[MACE-MPA-0 (machine-learned potential)] MgRh4In3 [I4/mmm], neutral Mg-on-In antisite defect (Mg_In) (site 1 of 2), 32 atoms per supercell, pure elements as reference: formation energy E_f = 0.03 eV
[MACE-MPA-0 (machine-learned potential)] Au13Cu3 [Amm2], neutral vacancy on the Au sublattice (V_Au) (site 6 of 7), 32-atom cell, Cu-rich growth conditions: formation energy E_f = 0.57 eV
[DFT-r2SCAN] V3FeGaSe8 [R3m], neutral vacancy on the vanadium sublattice (v_V), 26 atoms per supercell, pure elements as reference (remark: doubtful: the cells may differ in a second way, such as a distortion that only some of them made, so their differences needn't come from the stated change): formation energy E_f = 3.06 eV
[r2SCAN+D3(BJ)-ATM] Pd6Ag2Ge [P-62m], neutral Ge-on-Ag antisite defect (Ge_Ag), 27 atoms per supercell, pure elements as reference: formation energy E_f = -1.26 eV
[DFT-PBEsol] Au4In3Sn2Sb [P3m1], neutral vacancy on the Au sublattice (V_Au) (next to 1 Au, 4 In and 3 Sn), 30 atoms per supercell, pure elements as reference: formation energy E_f = 0.98 eV
[DFT (LDA)] In2Ga2PAs3 [Fmm2], neutral vacancy on the In sublattice (V_In), 32 atoms per supercell, pure elements as reference (remark: doubtful: it includes the strain energy of another functional's geometry): formation energy E_f = 3.52 eV
[DFT-r2SCAN] Pb8S5Se3 [Pmm2], neutral H at an interstitial site (H_i), 32 atoms per supercell, pure elements as reference: formation energy E_f = 1.34 eV
[r2SCAN+SOC] Ba6Au2Al [Fmmm], neutral vacancy on the Ba sublattice (V_Ba) (9-fold site), 27 atoms per supercell, pure elements as reference (remark: doubtful: it includes the strain energy of another functional's geometry): formation energy E_f = 1.02 eV
[DFT-r2SCAN] Hf2Nb2WC5 [R3m], neutral vacancy on the Nb sublattice (V_Nb) (site 1 of 2), 40 atoms per supercell, pure elements as reference: formation energy E_f = 5.52 eV
[SevenNet-l3i5 (machine-learned potential)] Y4RuPt3 [P4/mmm], neutral vacancy on the Pt sublattice (V_Pt) (site 2 of 2), 32 atoms per supercell, pure elements as reference: formation energy E_f = 1.82 eV
[DFT-HSE06] Ca2Ru3O8 [C2/m], neutral Cu interstitial, 26-atom cell, from the pure elements (remark: doubtful: it includes the strain energy of another functional's geometry): formation energy E_f = 0.06 eV
[DFT-r2SCAN] Sr2RuAlO6 [Fm-3m], neutral vacancy on the Al sublattice (V_Al), 40 atoms per supercell, pure elements as reference (remark: not the ground state; doubtful: the cells may be in different spin or electronic states, so their differences needn't come from the stated change): formation energy E_f = 10.17 eV